Formula	Case	Functional	Remark	Result
non-crystalline Ga-Zn oxide of metal composition Ga:Zn = 1:5	Zn atom (bonded to 4 O; 3.62 Å from the defect) at interstitial H (charge -1; as a hydroxyl; nearest metals Zn at 2.3 Å, Zn at 2.4 Å, Zn at 2.6 Å, Ga at 2.6 Å and Zn at 2.6 Å)	r2SCAN	such values missed their lab check; a learned potential made the glass; metals trap two of the electrons, and in HSE06 such forms are almost never as stable as charge +1; includes a lasting rearrangement of the glass	⁶⁷Zn C_Q 22.4 MHz; EFG tensor asymmetry 0.46
non-crystalline Ga-Zn oxide of metal composition Ga:Zn = 1:2	Zn atom (bonded to 4 O at 1.94 to 2.11 Å), undefected host, quenched structure no. 7	HSE06 on r2SCAN geometries	such values missed their lab check; a learned potential made the glass	⁶⁷Zn C_Q 31.0 MHz
amorphous In-Zn oxide (In:Zn = 1:3)	Zn atom (bonded to 4 O; 3.55 Å from the defect) at an O vacancy (charge 0; the missing O was bonded to 4 Zn; nearest metals Zn at 1.6 Å, Zn at 1.8 Å, Zn at 1.9 Å, Zn at 2.1 Å and Zn at 3.5 Å)	r2SCAN	such values missed their lab check; a learned potential made the glass	⁶⁷Zn C_Q -16.0 MHz; EFG tensor asymmetry 0.19
non-crystalline In–Ga–Zn oxide with [In]:[Ga]:[Zn] = 2:1:3	Zn atom (bonded to 4 O at 1.94 to 2.05 Å), undefected host, quenched structure no. 5	HSE06 on r2SCAN geometries	such values missed their lab check; a learned potential made the glass	⁶⁷Zn C_Q -14.3 MHz